DFT results

## Ba2In2MnO6 in I4/mmm
DFT (PBE) results
net magnetic moment: 0.4 μB per atom

## Fe in I4/mmm, no. 139, ε_biax = +1.6% in the (001) plane
DFT-LDA results
net magnetic moment: 0.0 μB per atom
measured: Fe (bct, I4/mmm): saturation moment per atom 2.2 μB (40 K, 0.8 nm film on MgO(001), Au capped, polarised neutron reflection)

## WMn in Pm3̄m, no. 221
DFT (PBEsol) results
remark: not the ground state; doubtful
net magnetic moment: 0.3 μB per atom

## K2Pb2Cr2O7 in P-3
r2SCAN meta-GGA results
net magnetic moment: 0.0 μB per atom

## ZnCr2O4 in I41/amd
PBEsol0 results
net magnetic moment: 0.0 μB per atom

## V4Tl3O8 in Pmmn
PBE+U results
net magnetic moment: 0.4 μB per atom

## Cu₂SnGeO₆ in R3, no. 146
RPBE results
net magnetic moment: 0.2 μB per atom

## WTi₂VO₈ in Pm, no. 6
HSE06 hybrid DFT results
net magnetic moment: 0.2 μB per atom

## MnAuAl₄ in I422, no. 97, under uniaxial strain of +1.5% in the [001] direction, other dimensions fixed
DFT (PBE) results
net magnetic moment: 0.4 μB per atom

## TiVO₄ in I4̄m2, no. 119, (110) in-plane biaxial strain of +2.4%, no out-of-plane cell relaxation
DFT (PBEsol) results
net magnetic moment: 0.2 μB per atom

## CuZn₃O₄ in C2/m, no. 12, ε_biax = -0.5% in the (001) plane
HSE06 hybrid DFT results
net magnetic moment: 0.1 μB per atom

## Ti₃Mn₃InSb in Amm2, no. 38, (001) in-plane biaxial strain of +2.4%, no out-of-plane cell relaxation
optB88-vdW results
remark: doubtful
net magnetic moment: 0.6 μB per atom

## Cr₃FeSi₄ in R3, no. 146
DFT (PBE) results
remark: doubtful
net magnetic moment: 0.4 μB per atom

## NiSe, free-standing 2D crystal
DFT (PBEsol) results
net magnetic moment: 0.4 μB per atom

## SrFeSnBi in I4/mmm, no. 139
r2SCAN meta-GGA results
net magnetic moment: 0.0 μB per atom

## FeCoCuPb in F4̄3m, no. 216
WC results
net magnetic moment: 1.0 μB per atom